| compound | space group | case | theory | remark | result |
|---|---|---|---|---|---|
| Al<sub>3</sub>Zr (zirconium trialuminide) | I4/mmm | suspended (101)-oriented film, 0.44 nm in thickness,, D0_23, 9 layers, both faces aluminum-terminated, cutting plane 0.49 Å above the next aluminum layer, 300 K, conduction along [1-1-1] | r2SCAN meta-GGA | not checked against measurements; the relaxation wasn't fully converged; magnetic here, unlike the bulk, perhaps spuriously; functionals differ widely on its moments | ballistic conductance per unit width at E − E<sub>F</sub> = -0.2 eV 2.91 G₀/nm; ballistic conductance per unit width at E − E<sub>F</sub> = -0.1 eV 3.06 G₀/nm; ballistic conductance per unit width at E − E<sub>F</sub> = +0.1 eV 3.06 G₀/nm; ballistic conductance per unit width at E − E<sub>F</sub> = +0.2 eV 2.87 G₀/nm |
| InN | P63mc | cleavage on the (10-10) plane, wurtzite structure, cut between atomic planes 2.05 Å apart, with In and N outermost on both sides | r2SCAN meta-GGA | not checked against measurements | relaxed work of separation W<sub>sep</sub> in the 1×1 surface cell (both surfaces combined) 2.89 J/m2; unrelaxed work of separation (both surfaces combined) 3.42 J/m2; critical cleavage stress σ<sub>c</sub> for rigid separation 25.1 GPa; critical opening δ<sub>c</sub> at peak cohesive stress 0.45 Å; unrelaxed work of separation per bond broken 2.17 eV |
| amorphous ternary oxide containing gallium and zinc in a mole ratio of 2 to 1 | - | Ga atom (bonded to 4 O; 3.82 Å from the defect) at an O vacancy (charge +2; the missing O was bonded to 2 Ga and 1 Zn; nearest metals Zn at 2.2 Å, Ga at 2.7 Å, Ga at 3.3 Å, Ga at 3.5 Å and Zn at 3.5 Å) | r2SCAN meta-GGA | not checked against measurements; a learned potential made the glass; without the cell's charged background, about 0.2 eV higher per unit of positive charge; with the core hole its sign may differ | initial-state chemical shift of the Ga 1s binding energy from its mean in the defect-free film -0.33 eV; initial-state gallium 1s core-electron binding energy minus that of the same atom without the defect 0.01 eV |
| antipolar Pbca-ZrO<sub>2</sub> with 6.25% of the host cations replaced by strontium and 3.12% of the oxygen sites left vacant to compensate | - | epitaxially strained to the (111) plane of the polar phase at +2% biaxial strain, in its own lowest-energy orientation, single Zr<sub>30</sub>Sr<sub>2</sub>O<sub>62</sub> SQS | r2SCAN+rVV10 | - | effective coordination number of Sr 7.2; mean interatomic distance from Sr to its bonded neighbors 2.540 Å; effective coordination number of Zr 6.5; mean interatomic distance from Zr to its bonded neighbors 2.148 Å; effective coordination number of O 3.2; mean interatomic distance from O to its bonded neighbors 2.150 Å |
| Si<sub>2</sub>N<sub>2</sub>O (disilicon dinitride oxide) | - | lattice N atom given an initial recoil energy, sinoite structure, c < b < a, PKA bonded to 3 Si, 200-atom supercell, 0 K, recoil along [-0.36 -1 0.1], 69° from the direction to a bonded neighbor, impact parameter 0.2 Å with the O atom 4.1 Å ahead, single trajectory, PKA energy 17.2 eV | HSE06 on r2SCAN geometries | not checked against measurements | E<sub>stored</sub> (relaxed defect configuration) 10.04 eV |
| one adsorbed Al atom on an Ni(100) substrate | - | - | transition-state theory on RPBE | the same calculation in r2SCAN+rVV10 missed its lab check on barriers | rate constant k<sub>hop</sub>(25 °C) per path, easiest direction 270 s⁻¹; rate constant k<sub>hop</sub>(100 °C) per path, easiest direction 33000 s⁻¹; rate constant k<sub>hop</sub>(250 °C) per path, easiest direction 8.2e+06 s⁻¹; rate constant k<sub>hop</sub>(400 °C) per path, easiest direction 1.7e+08 s⁻¹ |
| Nb (niobium metal) | Im-3m | Cd dissolved | optB86b-vdW on r2SCAN geometries | the same calculation in r2SCAN missed its lab check on differences between solutes | equilibrium activation energy for diffusion by the vacancy mechanism, relative to its most stable site 3.25 eV |
| Ti<sub>5</sub>Si<sub>3</sub>(0001) slab with one Sn atom substituted at the Ti site 5.1 Å below its Si/Ti-terminated surface | - | - | r2SCAN+rVV10 on rescaled rev-vdW-DF2 geometries | the same calculation in rev-vdW-DF2 missed its lab check on pure metals; the slab may have a lower magnetic state | ΔE<sub>sub</sub> for host + α-Sn(s) → Sn-substituted host + Ti(s) 2.23 eV |